Compound  Symmetry  Functional  Refractive index at long wavelengths  Electronic permittivity  Refractive index at 589 nm  Birefringence at long wavelengths  Birefringence at 589 nm  Abbe number
tetragonal Cs2ScBr5  I4mm  r2SCAN+rVV10 shifted to the HSE06 gap  1.73  3.00  1.77  0.017  0.019  28